First-principles data

PBEsol ΔSCF on r2SCAN+rVV10 geometries predicts that a surface Zn atom (bonded to 3 O, and to O of the adsorbate; 1.5 Å below the adsorbate-free surface's top heavy atom) beside intact adsorbed AlMe2(OiPr) on bare a-InGaZnO$_{4}$ (coverage 0.86 per nm²) (remark: its lab check passed, but had no case like this; one small patch, and a learned potential made the glass; its calibration, in a metal, may not carry over) has a binding energy E$_{b}$ of the zinc 2p3/2 level with respect to the vacuum level of the surface without adsorbates (calibrated to one measured line) of 1027.10 eV.
ωB97X-D3(BJ) predicts that gaseous HfF4(py)⁻ (doublet, anion of: tetrafluoro(pyridine)hafnium) has a zero-point energy E$_{ZP}$ of 2.609 eV.
HSE06-D3(BJ)//r2SCAN+rVV10 gives the reaction OH* + iPrOH → OiPr* + H2O (iPrOH = isopropanol) on amorphous SiO2 with 4.1 OH per nm² (1.45 nm² cell) (remark: r2SCAN+rVV10 missed its lab check on barriers; one patch of a glass that a learned potential made; the slab has a lower form) a surface reaction barrier starting from the adsorbed state of 1.63 eV and a transition-state level, with the zero of energy at the separated reactants of 0.52 eV.
r2SCAN+rVV10//rev-vdW-DF2 predicts that the reaction CH2CH* → CH2C* + H* on Mo(111) (remark: not checked against measurements) has a reaction energy for separately adsorbed reactants and products of -0.49 eV.
transition-state theory on r2SCAN+rVV10 predicts that the reaction HfCp(NMe2)3 → Hf(C5H5)(NMe2)2* + NMe2* (HfCp(NMe2)3 = (cyclopentadienyl)tris(dimethylamido)hafnium) at a full inhibitor layer of hexanethiol (bound by HexSH → C6H13S* + ½ H2; 6.1 per nm²), less one molecule per cell, on bare W(110) (1.48 nm² cell, gas at 10 Pa) (remark: not checked against measurements; from a constrained structure, not a true saddle; the inhibitors move aside, over an unknown barrier; the reference layer relaxed to a lower form; with estimated vibrations) has a log10 A (s⁻¹), reaction from the adsorbed state, 250 °C of 8.2 and a log10 of the rate constant from the adsorbed state in s⁻¹ at 250 °C of -75.6.
B2GP-PLYP-D3(BJ)//ωB97X-D3(BJ) gives the dissociation of an isolated WOS molecule into WS and O⁻ upon capture of a free electron (remark: not checked against measurements; a ground state's spin is unsure; spin-contaminated) a 0 K thermochemical threshold energy of 5.84 eV.
r2SCAN gives P-doped Σ11 (113)[1$\bar{1}$0] symmetric tilt grain boundary in fcc Cu (one solute atom per 0.85 nm²) (remark: only its sign was checked against measurements) a change in ideal work of separation per segregant atom, Rice-Wang thermodynamic model, segregant at its most favourable site on either fracture surface (negative if embrittling) of -1.14 eV and a solute-induced change in work of separation, with the solute at its most stable site on either fracture surface of -0.22 J/m^2.
r2SCAN on HSE06 geometries gives the V$_{N}$–H$_{i}$ complex in orthorhombic Si$_{2}$N$_{2}$O [Cmc2$_{1}$] (charge +1, spin 1/2, about C1 symmetry, nucleus: N with 3 Si at 1.69 to 1.74 Å, 1.69 Å from the atom with the most spin) (remark: this charge is never the stable one) a C$_{Q}$(¹⁴N) of -1.66 MHz and a site spin magnetisation (Voronoi-cell integration) of 0.085 electrons.
r2SCAN-D4//ωB97X-D3(BJ) gives gaseous ZrCl2(NH2)⁻ (singlet, anion of: amidodichlorozirconium) a S–T gap E$_{triplet}$ − E$_{singlet}$ (without ZPVE) of 0.18 eV.
r2SCAN ΔSCF on r2SCAN+rVV10 geometries predicts that a C atom (bonded to H, 2 C and Ru; one of 3 alike) of intact adsorbed (2,4-dimethylpentadienyl)(ethylcyclopentadienyl)ruthenium on pristine RuAl (110) facet (coverage 1.00 per nm²) (remark: not checked against measurements; partly dissociated, with a bond stretched by over 18%) has a core-level C 1s binding-energy shift (relative to C bonded to H, 2 C and Ru in gaseous Ru(EtCp)(dmpd), 1.43, 1.43 and 2.20 Å from its heavy neighbours, after adding the adsorbate-free surface's work function) of -1.14 eV, an initial-state part of the C 1s shift (relative to C bonded to H, 2 C and Ru in gaseous Ru(EtCp)(dmpd), 1.43, 1.43 and 2.20 Å from its heavy neighbours, after adding the adsorbate-free surface's work function) of 1.19 eV and a final-state (screening) part of the C 1s shift (relative to C bonded to H, 2 C and Ru in gaseous Ru(EtCp)(dmpd), 1.43, 1.43 and 2.20 Å from its heavy neighbours, after adding the adsorbate-free surface's work function) of -2.33 eV.
LAK on r2SCAN geometries predicts that an O atom (bonded to 1 In, 2 Ga and 1 Zn; 3.93 Å from the defect) at an O vacancy holding one H (charge +1; as H on metal; the missing O was bonded to 3 Ga; nearest metals Ga at 1.9 Å, Ga at 2.3 Å, Ga at 2.3 Å, Zn at 2.5 Å and Ga at 3.4 Å) in amorphous In-Ga-Zn oxide (In:Ga:Zn = 1:2:1) (remark: such values missed their lab check; a learned potential made the glass) has a nuclear quadrupole coupling constant C_Q of ¹⁷O of 3.03 MHz.
optB86b-vdW gives the WSe$_{2}$ (bottom)/WSSe (top) bilayer with stacking sequence AbA CbC and S-W-Se planes in ascending order (sites lettered from the bottom, anions in capitals, strained to a common lattice) (remark: not checked against measurements) a dipole potential step (upper vacuum relative to lower vacuum) of 628.8 mV, a frequency of the shearing vibration between rigid layers of 11.5 cm⁻¹ and a rigid-layer compressional mode frequency of 24.2 cm⁻¹.